{"compound": "lithium magnesium manganese oxide (LiMg₆MnO₈)", "space_group": "P4/mmm", "system": "+2% (100) biaxial strain, out-of-plane dimension fixed", "method": "GGA-PBEsol", "average DOS within approximately ±0.4 eV of the Fermi level [states/eV per atom]": 0.043, "max. atomic spin moment m_s [μ_B]": 3.200, "E(ε) − E(0) [meV/atom]": 7.957, "half-trace of the in-plane stress tensor (compression negative) [GPa]": 6.542}
{"compound": "intermetallic HgAl₅", "space_group": "P6̄m2", "system": "keeping the HgGa₅ lattice", "method": "r2SCAN+D4", "average DOS within approximately ±0.2 eV of the Fermi level [states/eV per atom]": 0.443}
{"compound": "2H-ScCuO₂", "space_group": "P6₃/mmc", "system": "+2.4% (101̄0) biaxial strain, out-of-plane dimension fixed", "method": "rigid-ion Morse (force field)", "lowest optical phonon frequency at Γ (imaginary shown as negative) [cm⁻¹]": 35.17}
{"compound": "scandium aluminum nitride (Sc₃Al₂N₅)", "space_group": "R3̄m", "method": "GGA-PBE", "cell parameter a [angstrom]": 3.080, "lattice parameter c [angstrom]": 37.66, "calculated density [g cm⁻³]": 4.168, "mean nearest-neighbor separation [angstrom]": 2.164, "min. Sc–1NN distance [angstrom]": 2.218, "distance from Sc to its farthest first-shell neighbor [angstrom]": 2.220}
{"compound": "manganese titanium tin oxide (Mn₂TiSnO₆)", "space_group": "R3", "method": "r²SCAN", "remark": "doubtful: it includes the strain energy of another functional's geometry", "formation energy per atom [eV/atom]": -2.35}
{"compound": "NaLiY2Se4", "space_group": "Cm", "method": "LDA", "harmonic mean of the directional hole effective masses [mₑ]": 0.381}
{"compound": "VSeTe", "system": "two-dimensional (2D) nanosheet", "method": "GGA-PBE", "remark": "doubtful", "formation energy per atom [eV/atom]": -0.54}
{"compound": "Zn2PBr", "space_group": "P-6m2", "method": "SevenNet-0 (machine-learned potential)", "lowest optical phonon frequency at Γ (imaginary shown as negative) [cm⁻¹]": -126.8}
{"compound": "scandium aluminum indium nitride (ScAlIn₂N₄)", "space_group": "P2/m", "system": "-1% isotropic strain within the (001) plane", "method": "GGA-PBE", "lowest optical phonon frequency at Γ (imaginary shown as negative) [cm⁻¹]": 118.4, "mean clamped-ion dielectric constant": 8.740}
{"compound": "Cd₂OSe", "space_group": "R3̄m", "method": "revPBE", "cell volume per atom [Å³ per atom]": 18.8}
{"compound": "In₅P₂As₃", "space_group": "Cm", "method": "GFN1-xTB (tight binding)", "remark": "without LO-TO splitting", "ω_max(Γ) [cm⁻¹]": 338}
{"compound": "lutetium yttrium oxide (LuYO₃)", "space_group": "P3m1", "method": "GGA-PBEsol", "average electron effective mass [mₑ]": 0.80}